First-principles data

Within DFT (r2SCAN), PaB2C (Pmma) is found to have a theoretical Eg of 0.00 eV. a Sc4Hg2C3(0001) slab (P-3m1) was studied in DFT (r2SCAN), where its workfunction equals 3.54 eV. Ca11LaYPd11F72 (P1) was studied in DFT (r2SCAN), where its mean atomic volume equals 14.2 A^3/atom. CaSi2B2O8 (P-1) was studied in DFT (r2SCAN), where its shear modulus μ equals 126 GPa and its modulus of elasticity equals 303 GPa. As measured, CaSi2B2O8 (danburite, Pnma) has a shear modulus of 64.2 GPa (single crystal, 298 K, isotropic aggregate value).